Simulation summary

Within DFT-r2SCAN, the (100) surface of Fe3PtNi3 [I4mm] (6.4 Å film) is found to have a total magnetic moment per atom of 1.71 μB/atom.